Calculations on the gas-phase reaction IrCl2 → IrCl + Cl with PBE0-D3(BJ) (remark: spin-orbit coupling is treated only roughly) yield a length of the Ir-Cl bond to the dissociating ligand before dissociation of 2.175 Å, a total Wiberg-Mayer bond order to the leaving ligand of 0.91, a reciprocal of the compliance constant of the bond that breaks of 308 N/m, a q<sub>Bader</sub>(leaving ligand) in the reactant of -0.39 e and a vertical electronic dissociation energy (unrelaxed fragments) of 415 kJ mol⁻¹.